DD-PBE0 on HSE06 geometries run on Si-I, interstitial C atom paired with an interstitial N atom, charge 0, spin 1/2, about Cs symmetry, nucleus: Si with 4 Si at 2.32 to 2.36 Å, 3.42 Å from the atom with the most spin, mean of 2 alike finished: spin density integrated over the atom's Voronoi cell = 0.039 electrons
r2SCAN on HSE06 geometries run on 4H-SiC (P63mc), Cu on Si's site, 4H polytype, charge -2, spin 1/2, on the hexagonal site of Si, about Cs symmetry, nucleus: Cu with 4 C at 2.01 to 2.05 Å, part of the defect and with the most spin finished: spin density integrated over the atom's Voronoi cell = 0.387 electrons